At the LC-ωPBE-D3(BJ)/SMD//B3LYP-D4 level, the reaction of aqueous NH₂O⁻ with Si(OSiH₃)₃-H (a cluster model of the native oxide on silicon) that breaks the Si-H bond (3 further explicit waters, etchant at 1 mol/L, associative path) (remark: this method missed its lab check) shows a Gibbs free energy barrier at 25 °C (largest rise from the reactants or any preceding minimum) of 50.2 kJ mol⁻¹ and a common logarithm of the transition-state theory (TST) rate per bond per second in 1 molar etchant at 25 °C of 4.0.
At the PBE0-D3(BJ)/SMD//B3LYP-D4 level, the Ge(SiH₃)₂(OH)-GeH₃ + HF reaction in water (Ge-Ge cleavage, SiGe cluster model) (3 further explicit waters, etchant at 1 mol/L, an alternative to the lowest path found, direct path with no adduct) (remark: this method missed its lab check; ωB97M-V's barriers for Ge and SiGe are far above those from measured etch rates) shows a Gibbs free energy barrier at 25 °C (largest rise from the reactants or any preceding minimum) of 142.4 kJ mol⁻¹.
According to ωB97M-V/C-PCM//B3LYP-D4, the aqueous cleavage of the Al-O bond of Al(OH)2(H2O)-OSi(OH)3 (a cluster model of a silicate of Al) by HF2⁻ with NH4⁺ (3 further explicit waters, etchant at 1 mol/L, its parts already together, a path on which the metal first binds the new group) (remark: this method missed its lab check; the metal has fewer neighbors than in many solids, so may react far more easily than its film; the metal may hold too few waters; ωB97M-V's barriers on metals are below measured ones; forms with a further bridge, which can be much lower, were left out) has a Gibbs free energy barrier at 25 °C (largest rise from the reactants or any preceding minimum) of 64.6 kJ mol⁻¹ and a common logarithm of the transition-state theory (TST) rate per bond per second with 1 molar pre-associated etchant at 25 °C of 1.5.
According to r2SCAN-D4/SMD//B3LYP-D4, the aqueous cleavage of the Si-O bond of Si(OH)3-OGe(OH)3 (a cluster model of SiGe's oxide) by water (3 further explicit waters, in pure water, associative path) (remark: this method missed its lab check) has a Gibbs free energy barrier at 25 °C (largest rise from the reactants or any preceding minimum) of 65.8 kJ mol⁻¹ and a log10 of the Eyring rate constant per bond (s⁻¹) in pure water at 25 °C of 1.3.
At the LC-ωPBE-D3(BJ)/SMD//B3LYP-D4 level, the Ge–H bond-breaking reaction between the HF₂⁻ anion and the Ge model cluster GeH(GeH₃)(OH)-H with water as solvent (3 further explicit waters, etchant at 1 mol/L, direct path with no adduct) (remark: this method missed its lab check; ωB97M-V's barriers for Ge and SiGe are far above those from measured etch rates) shows a Gibbs free energy barrier at 25 °C (largest rise from the reactants or any preceding minimum) of 126.3 kJ mol⁻¹ and a common logarithm of the transition-state theory (TST) rate per bond per second in 1 molar etchant at 25 °C of -9.3.
At the ωB97M-V/C-PCM//B3LYP-D4 level, the oxidative attack of H₂O₂ on the Si–Si bond of Si(OH)₃–SiH₃ (a cluster representing silicon) in water (2 further explicit waters, etchant at 1 mol/L, multistep oxidation) (remark: this method missed its lab check) shows a Gibbs free energy barrier at 25 °C (largest rise from the reactants or any preceding minimum) of 91.8 kJ mol⁻¹ and a common logarithm of the transition-state theory (TST) rate per bond per second in 1 molar etchant at 25 °C of -3.3.
According to PBE0-D3(BJ)/SMD//B3LYP-D4, Si–N bond cleavage in the silicon nitride cluster model Si(NH₂)₃-NH₂ by HF with HCl in aqueous solution (3 further explicit waters, etchant at 1 mol/L, its parts already together, associative path) (remark: this method missed its lab check; ωB97M-V's Si-N barriers are far below those from measured etch rates) has a Gibbs free energy barrier at 25 °C (largest rise from the reactants or any preceding minimum) of 41.2 kJ mol⁻¹ and a common logarithm of the transition-state theory (TST) rate per bond per second with 1 molar pre-associated etchant at 25 °C of 5.6.
At the r2SCAN-D4/SMD//B3LYP-D4 level, the aqueous cleavage of the In-O bond of In(OH)2(H2O)-OZn(OH)(H2O)2 (a cluster model of an oxide of In, Ga, Zn or Sn, such as IGZO or ITO) by HF (3 further explicit waters, etchant at 1 mol/L, a path on which the metal first binds the new group) (remark: this method missed its lab check; the metal has fewer neighbors than in many solids, so may react far more easily than its film; the metal may hold too few waters; ωB97M-V's barriers on metals are below measured ones; forms with a further bridge, which can be much lower, were left out) shows a Gibbs free energy barrier at 25 °C (largest rise from the reactants or any preceding minimum) of 44.7 kJ mol⁻¹ and a common logarithm of the transition-state theory (TST) rate per bond per second in 1 molar etchant at 25 °C of 5.0.
According to PBE0-D3(BJ)/SMD//B3LYP-D4, the aqueous cleavage of the Si-O bond of Si(OH)3-OSiH3 (a cluster model of SiO2) by NH2OH (by its O) (3 further explicit waters, etchant at 1 mol/L, an alternative to the lowest path found, associative path) (remark: this method missed its lab check) has a Gibbs free energy barrier at 25 °C (largest rise from the reactants or any preceding minimum) of 84.7 kJ mol⁻¹.
At the LC-ωPBE-D3(BJ)/SMD//B3LYP-D4 level, the aqueous Ge(OH)₃-SnH₃ + HF reaction (Ge–Sn cleavage, GeSn cluster model) (3 further explicit waters, etchant at 1 mol/L, an alternative to the lowest path found, associative path) (remark: this method missed its lab check; the vibrations don't confirm a saddle) shows a Gibbs free energy barrier at 25 °C (largest rise from the reactants or any preceding minimum) of 168.4 kJ mol⁻¹.
According to r2SCAN-D4/SMD//B3LYP-D4, the aqueous cleavage of the Si-O bond of Si(OH)3-OSiH3 (a cluster model of SiO2) by water (helped by H2PO4⁻) (3 further explicit waters, etchant at 1 mol/L, an alternative to the lowest path found, associative path) (remark: this method missed its lab check) has a Gibbs free energy barrier at 25 °C (largest rise from the reactants or any preceding minimum) of 64.5 kJ mol⁻¹.
According to ωB97M-V/SMD//B3LYP-D4, Ge-Te bond breaking by acid hydrolysis (H₃O⁺, aqueous) in the GeH₂(OH)-TeGeH₃ cluster model of GeTe (3 further explicit waters, etchant at 1 mol/L, a second alternative to the lowest path found, direct path with no adduct) (remark: this method missed its lab check; the vibrations don't confirm a saddle; probably too high, as the hydronium must stay beside the bond) has a Gibbs free energy barrier at 25 °C (largest rise from the reactants or any preceding minimum) of 107.9 kJ mol⁻¹.
According to ωB97M-V/C-PCM//B3LYP-D4, the aqueous GeH₂(OH)-TeGeH₃ + HF reaction (Ge–Te cleavage, GeTe cluster model) (3 further explicit waters, etchant at 1 mol/L, an alternative to the lowest path found, associative path) (remark: this method missed its lab check) has a Gibbs free energy barrier at 25 °C (largest rise from the reactants or any preceding minimum) of 75.6 kJ mol⁻¹.
At the ωB97M-V/SMD//B3LYP-D4 level, the hydrolytic cleavage of the Si-Si bond of Si(OH)₃-SiH₃ in liquid water (cluster model for Si) (1 further explicit water, in pure water, associative path) (remark: this method missed its lab check) shows a Gibbs free energy barrier at 25 °C (largest rise from the reactants or any preceding minimum) of 112.5 kJ mol⁻¹ and a log10 of the Eyring rate constant per bond (s⁻¹) in pure water at 25 °C of -6.9.
At the LC-ωPBE-D3(BJ)/SMD//B3LYP-D4 level, Si-O bond breaking by HF₂⁻ (aqueous, SiO_xN_y cluster model Si(NHSiH₃)(OSiH₃)(OH)-OSiH₃) (3 further explicit waters, etchant at 1 mol/L, associative path) (remark: this method missed its lab check) shows a Gibbs free energy barrier at 25 °C (largest rise from the reactants or any preceding minimum) of 50.4 kJ mol⁻¹ and a common logarithm of the transition-state theory (TST) rate per bond per second in 1 molar etchant at 25 °C of 4.0.
According to ωB97M-V/C-PCM//B3LYP-D4, In-Sb bond breaking by acid hydrolysis (H₃O⁺, aqueous) in the InCl₂(H₂O)-SbH₂ cluster model of InSb (3 further explicit waters, etchant at 1 mol/L, hydrolysis) (remark: this method missed its lab check; the metal has fewer neighbors than in many solids, so may react far more easily than its film; the metal may hold too few waters; ωB97M-V's barriers on metals are below measured ones) has a Gibbs free energy barrier at 25 °C (largest rise from the reactants or any preceding minimum) of 125.2 kJ mol⁻¹ and a common logarithm of the transition-state theory (TST) rate per bond per second in 1 molar etchant at 25 °C of -9.1.